r²SCAN+rVV10 run on RuCp2 adsorbed on bare Ni(111), coverage 1.20 per nm², intact (remark: partly dissociated, with a bond stretched by over 18%; at best metastable, as a reacted form is lower in r2SCAN+rVV10) finished: shortest bond from adsorbate Ru to surface Ni = 2.44 Å, shortest bond from adsorbate C to surface Ni = 1.97 Å, largest change in Ru-C bond length on adsorption = 2.543 Å, largest change in C-H bond length on adsorption = 0.085 Å, largest change in C-C bond length on adsorption = 0.047 Å